Calculated properties

[optB88-vdW//r2SCAN+rVV10] methylated amorphous SiO2 (a model of SiOCH), with 2.8 Si-CH3 and 1.4 OH per nm², reaction O-[C4H12NSi]* + MoCl5 → O-MoCl4* + [C4H12NSi]Cl at a full inhibitor layer of bis(dimethylamino)dimethylsilane (bound by SiMe2(NMe2)2 + H* → SiC4H12N* + C2H7N; 0.7 per nm²), 1.45 nm² cell (remark: not checked against measurements; one patch of a glass that a learned potential made; the slab may have a lower form): apparent activation energy relative to the separated reactants = 1.76 eV, reaction energy from the separated reactants to the adsorbed products = -0.76 eV, energy of the separated products relative to the separated reactants = 0.16 eV